DFT results

optB88-vdW gives Ca5Ir3O12 (calcium iridium oxide) (P-62m, hexagonal) (remark: doubtful: it includes the strain energy of another functional's geometry) a formation enthalpy of -2.27 eV/atom. r2SCAN+SOC predicts that HfSb2 (I4/mcm) (remark: doubtful: it includes the strain energy of another functional's geometry) has a formation enthalpy of -0.45 eV/atom. OFR2 predicts that InNbO4 (P2/c) has a formation enthalpy of -2.38 eV/atom. DFT-PBEsol predicts that intermetallic MgScPt (P-62m, hexagonal) has a formation enthalpy of -0.85 eV/atom. DFT-PBEsol gives LaRu2GeN (Cmcm, orthorhombic) a formation enthalpy of -0.69 eV/atom. DFT-r2SCAN gives intermetallic TiW3 (R-3m, rhombohedral) a formation enthalpy of -0.05 eV/atom. DFT-r2SCAN predicts that D022 MoNi3 (I4/mmm) has a formation enthalpy of -0.03 eV/atom. DFT-r2SCAN gives La3Pd2Si2N3 (I4/mmm, tetragonal) a formation enthalpy of -1.31 eV/atom. DFT-r2SCAN predicts that elpasolite K2NaCuF6 (remark: not the ground state) has a formation enthalpy of -2.61 eV/atom. PET-OMat-S (machine-learned potential) gives Sc4SbTe2S2 (C2/m, monoclinic) a formation enthalpy of -1.41 eV/atom. WC predicts that intermetallic Ti2TaW2Mo4 (C2/m, monoclinic) (remark: doubtful: it includes the strain energy of another functional's geometry) has a formation enthalpy of -0.13 eV/atom. BLYP gives Cu6AuSn (P-6m2) (remark: doubtful: it includes the strain energy of another functional's geometry) a formation enthalpy of 0.11 eV/atom. SevenNet-l3i5 (machine-learned potential) gives intermetallic TaCu2Al (P4mm, tetragonal) a formation enthalpy of -0.11 eV/atom. PET-MAD-S 1.6 (machine-learned potential) gives CaPtAs (calcium platinum arsenide) (P-6m2, hexagonal) a formation enthalpy of -1.13 eV/atom. DFT-r2SCAN gives Ta2NbVO10 (tantalum niobium vanadium oxide) (Pm, monoclinic) a formation enthalpy of -2.78 eV/atom. MACE-MPA-0 (machine-learned potential) gives CdZn2STe2 (C222) a formation enthalpy of -0.37 eV/atom. BEEF-vdW gives Sc5Ir4Pd (P4/mmm) (remark: doubtful: it includes the strain energy of another functional's geometry) a formation enthalpy of -1.02 eV/atom. SCAN predicts that Sn2SiGeS4Se4 (P1, triclinic) (remark: doubtful: it includes the strain energy of another functional's geometry) has a formation enthalpy of -0.32 eV/atom. PET-OMat-S+D3(BJ) (machine-learned potential) gives a sheet of AuPS2 (Pm) (1 layer) a formation enthalpy of -0.05 eV/atom. DFT-r2SCAN gives FeRh2Co (I-4m2) (remark: doubtful: it includes the strain energy of another functional's geometry) a formation enthalpy of 0.00 eV/atom. DFT-HSE06 gives intermetallic Ba5Mg (P4/mmm, tetragonal) (remark: doubtful: it includes the strain energy of another functional's geometry) a formation enthalpy of -0.01 eV/atom. SG4 gives Cu2HgGeTe4 (Pmn21) (remark: doubtful: it includes the strain energy of another functional's geometry) a formation enthalpy of -0.05 eV/atom. DFT-PBEsol gives intermetallic SrMgGa (Pnma, orthorhombic) a formation enthalpy of -0.32 eV/atom. MACE-MPA-0 (machine-learned potential) gives Zn7S3Te3Se (Cm, monoclinic) a formation enthalpy of -0.62 eV/atom. WC predicts that ZrTi3Nb2Sb2 (zirconium titanium niobium antimonide) (I4mm, tetragonal) (remark: doubtful: it includes the strain energy of another functional's geometry) has a formation enthalpy of -0.37 eV/atom. r2SCAN+D3(BJ) gives InGaAl4SbAs5 (Cm, monoclinic) (remark: doubtful: it includes the strain energy of another functional's geometry) a formation enthalpy of -0.45 eV/atom. DFT-r2SCAN gives intermetallic ZrCoNiZn (F-43m, cubic) a formation enthalpy of -0.26 eV/atom. DFT-r2SCAN gives AuAg2Sn (I-4m2) a formation enthalpy of -0.01 eV/atom. DFT-PBEsol predicts that intermetallic Sr4Ni3PdIn4 (Pm, monoclinic) has a formation enthalpy of -0.35 eV/atom. PBEsol+D3(BJ) predicts that Ag3ScAl2O6 (C2/m) has a formation enthalpy of -2.11 eV/atom. DFT-HSE06 gives NbPb2 (Fddd) a formation enthalpy of 0.08 eV/atom. DFT-HSE06 gives intermetallic IrIn2 (I4/mcm, tetragonal) (remark: doubtful: it includes the strain energy of another functional's geometry) a formation enthalpy of -0.27 eV/atom.